Formula	Symmetry	System	Theory	Theoretical band gap E_g [eV]
Hf2NbGa2	P4/mbm	-	optB88-vdW	0.0
Hf3ScAs2	#115	-	HSE06	0.0
Sn3SeTe2	#15	biaxial ε_∥ = -0.8%, (001) plane	HSE06	0.0
C13H12Cl2N2OZn	P-1	at 2 GPa	revPBE0	3.7